Computed values

DFT (LDA) predicts that ordered In0.8Al0.2P [#160] has an average electron effective mass of 0.06 m_0.

DFT-PBEsol gives Ag6AlIn5O12 [#162] an average electron effective mass of 0.32 m_0.

DFT-PBEsol gives Zr2SnGeO8 [#10] an average electron effective mass of 0.38 m_0.

DFT-PBEsol gives In2Ga4P3As3 [#1] an average electron effective mass of 0.05 m_0.

r2SCAN+rVV10 gives InGa2AlO6 [#146] an average electron effective mass of 0.27 m_0.

optB86b-vdW gives a 2D sheet of WSSe [#160] (thickness 1 layer) (remark: doubtful) an average electron effective mass of 0.65 m_0.

DFT (r2SCAN) predicts that a 2D sheet of beta-ZrNCl (thickness of 2 layers) has an average electron effective mass of 0.54 m_0.

rVV10 gives MgSn4GeO6 [#25] an average electron effective mass of 0.47 m_0.

rev-vdW-DF2 gives a 2D sheet of In6Se5S [#8] (thickness of 2 layers) an average electron effective mass of 0.16 m_0.

r2SCAN+D3(BJ)-ATM predicts that Mg2Zn2SnSiO8 [Imm2] has an average electron effective mass of 0.31 m_0.

DFT-PBE predicts that Ge2HfSiN4O2 [#1] has an average electron effective mass of 0.46 m_0.

DFT-PBEsol gives ordered Ga0.8Al0.2As [#82] an average electron effective mass of 0.04 m_0.

DFT (r2SCAN) gives InGaAl2As2Sb2 [#42] an average electron effective mass of 0.14 m_0.

DFT-PBEsol predicts that HfSnSi2O8 [#119] has an average electron effective mass of 0.42 m_0.

DFT (LDA) gives a 2D sheet of WSeTe [#58] (thickness of 2 layers) (remark: doubtful) an average electron effective mass of 0.52 m_0.

rev-vdW-DF2 predicts that HfSnPt2S8 [#12] (remark: doubtful) has an average electron effective mass of 0.37 m_0.

rev-vdW-DF2 gives a sheet of MoSSe [C2/m] (2 layers) (remark: doubtful) an average electron effective mass of 0.73 m_0.

PBE+D3(BJ) gives SiV2MoO10 [P-4] (remark: doubtful) an average electron effective mass of 2.07 m_0.

DFT-PBEsol gives a sheet of α-PtO2 [P-3m1] (2 layers) an average electron effective mass of 1.08 m_0.

DFT (LDA) gives a sheet of α-HgI2 [P42/nmc] (1 layer) an average electron effective mass of 0.55 m_0.

GLLB-SC gives SnSi5C6 [P31m] an average electron effective mass of 0.41 m_0.

DFT (r2SCAN) predicts that Cd8ZnHg3S2Se10 [#1] has an average electron effective mass of 0.07 m_0.

GLLB-SC gives ordered MoS1.5Se0.5 [#12] (remark: doubtful) an average electron effective mass of 0.57 m_0.

DFT (LDA) gives ordered In0.5Ga0.5N [#26] an average electron effective mass of 0.09 m_0.